r2SCAN+rVV10 predicts that the etch step (*Si)2(*SiH)SiH + CF2(g) → (*Si)(*SiH)SiH-CF2-*Si (CF2 inserting into the Si-Si back bond) on Si(100)-(2×1) passivated with one H per dimer atom (two per dimer) (surface unit cell of 1.18 nm²) has a length of the new Si-C bond in the product (shorter of two) of 1.90 Å and a length of the new Si-C bond in the product (longer of two) of 1.96 Å.
r2SCAN+rVV10 gives the reaction SiCl4(g) → SiCl3* + Cl* (dissociative adsorption; SiCl3 goes to the C atom and Cl to the Si atom) at an atom of a step's edge and the lower terrace's nearest (bare C and bare Si) on 4H-polytype SiC, (0001) surface with bilayer steps, remaining dangling bonds terminated by H (surface cell area 2.62 nm²) a length of the new Si-C bond in the product of 1.93 Å and a length of the new Cl-Si bond in the product of 2.06 Å.
r2SCAN+rVV10 gives the etch step (*O)SiF3 + CF2(g) → SiF3-CF2-*O (CF2 inserting into the Si-O back bond; once the site has reacted with 1 HF) on amorphous SiO$_2$ slab carrying 4.1 F atoms per nm² of surface (at a site with one Si that starts bonded to F at 1.56, F at 1.57, F at 1.57 and O at 1.61 Å, whose 1.61 Å bond breaks, 1.45 nm² cell) (remark: one patch of a glass that a learned potential made; one site of one small amorphous model; the surface is metastable, as it has a lower form) a length of the new Si-C bond in the product of 1.93 Å and a length of the new O-C bond in the product of 1.37 Å.